Computed values

H at the Σ9 (114)[1-10] symmetric tilt grain boundary in fcc Ir, one solute atom per 1.25 nm² by RPBE (remark: the same calculation in r2SCAN missed its lab check) => E$_{seg}$ at the most stable segregation site, relative to an interstitial site in bulk Ir (negative if bound) -0.71 eV